a hydrogen-like model (on r²SCAN+rVV10's band mass) gives Ag at an interstitial site in Cu₂HgSiTe₃S (space group Cm) (remark: a hydrogen-like estimate) a donor level below the CBM of 0.01 eV and an ionization energy of the deepest defect level, measured from the nearer band edge of 0.01 eV.

r²SCAN, against HSE06's band edges predicts that N at an interstitial site in rankinite (Ca₃Si₂O₇) has a donor level below the CBM of 4.61 eV and an ionization energy of the deepest defect level, measured from the nearer band edge of 2.75 eV.

a hydrogen-like model (on r²SCAN+rVV10's band mass) gives a native In interstitial in wurtzite InSb (remark: a hydrogen-like estimate) a donor level below the CBM of 0.00 eV and an ionization energy of the deepest defect level, measured from the nearer band edge of 0.00 eV.

r²SCAN, against HSE06's band edges gives Zn at an interstitial site in X2-Sc₂SiO₅ a donor level below the CBM of 1.84 eV, an acceptor ionization energy ΔEA from the valence band edge of 5.49 eV and an ionization energy of the deepest defect level, measured from the nearer band edge of 1.84 eV.

a hydrogen-like model (on r²SCAN's band mass) predicts that a native Cu interstitial in Cu₆Zn₃Sn₃Se₄S₈ (space group Cm) (remark: a hydrogen-like estimate) has a donor level below the CBM of 0.01 eV and an ionization energy of the deepest defect level, measured from the nearer band edge of 0.01 eV.

r²SCAN, against HSE06's band edges predicts that a native O interstitial in Al₂SnO₅ (aluminum tin oxide) (space group Cmcm) has a donor level below the CBM of 3.52 eV, an acceptor ionization energy ΔEA from the valence band edge of 2.57 eV and an ionization energy of the deepest defect level, measured from the nearer band edge of 2.53 eV.

a hydrogen-like model (on r²SCAN+rVV10's band mass) predicts that Na at an interstitial site in Bi₄SeS₅ (space group C2/m) (remark: a hydrogen-like estimate) has a donor level below the CBM of 0.00 eV and an ionization energy of the deepest defect level, measured from the nearer band edge of 0.00 eV.

a hydrogen-like model (on r²SCAN's band mass) predicts that Na at an interstitial site in hexagonal SrAl₂O₄ (space group P6₃) (remark: a hydrogen-like estimate) has a donor level below the CBM of 0.06 eV and an ionization energy of the deepest defect level, measured from the nearer band edge of 0.06 eV.

r²SCAN+rVV10, against HSE06's band edges predicts that a substitutional Sb impurity at the Se site in Sc₂GeSe₄ (space group Fd3̄m) has a donor level below the CBM of 1.03 eV, an acceptor ionization energy ΔEA from the valence band edge of 0.22 eV and an ionization energy of the deepest defect level, measured from the nearer band edge of 0.22 eV.

r²SCAN, against HSE06's band edges gives Fe at an interstitial site in Mg₂SeS (space group P4̄m2) a donor level below the CBM of 0.32 eV and an ionization energy of the deepest defect level, measured from the nearer band edge of 1.06 eV.

r²SCAN+rVV10, against HSE06's band edges predicts that Fe at an interstitial site in Ba₂SiTe₄ (space group P2₁/m) has a donor level below the CBM of 0.51 eV, an acceptor ionization energy ΔEA from the valence band edge of 1.37 eV and an ionization energy of the deepest defect level, measured from the nearer band edge of 0.51 eV.

r²SCAN+rVV10, against HSE06's band edges gives F at an interstitial site in Bi₂Te₃ (bismuth telluride) (space group C2/m) a donor level below the CBM of 0.25 eV, an acceptor ionization energy ΔEA from the valence band edge of 0.29 eV and an ionization energy of the deepest defect level, measured from the nearer band edge of 0.25 eV.

r²SCAN, against HSE06's band edges gives a substitutional Ni impurity at the Cu site in CuNbO₃ (copper niobium oxide) (space group C2/m) a donor level below the CBM of 1.07 eV, an ionization energy of the deepest defect level, measured from the nearer band edge of 1.07 eV, an acceptor ionization energy ΔEA from the valence band edge of 1.77 eV, a classical energy barrier to non-radiative capture at the defect of 0.39 eV and a photon energy at the acceptor emission maximum of 0.76 eV.

a hydrogen-like model (on r²SCAN's band mass) gives Al at an interstitial site in CaBi₂O₆ (calcium bismuth oxide) (space group P3̄1m) (remark: a hydrogen-like estimate) a donor level below the CBM of 0.04 eV.

r²SCAN, against HSE06's band edges predicts that a substitutional Ir impurity at the Si site in Mg₂Si₂As₃P (space group C2) has a donor level below the CBM of 0.96 eV, an acceptor ionization energy ΔEA from the valence band edge of 1.48 eV, an ionization energy of the deepest defect level, measured from the nearer band edge of 0.88 eV, a defect-related photoluminescence (PL) peak energy of 0.76 eV and a classical energy barrier to non-radiative capture at the defect of 0.74 eV.

r²SCAN, against HSE06's band edges predicts that a substitutional Rh impurity at the Ge site in Cu₂GeO₃ (space group Cc) has a donor level below the CBM of 0.93 eV, an acceptor ionization energy ΔEA from the valence band edge of 1.35 eV, an ionization energy of the deepest defect level, measured from the nearer band edge of 0.62 eV, a defect-related photoluminescence (PL) peak energy of 1.06 eV and a classical energy barrier to non-radiative capture at the defect of 0.96 eV.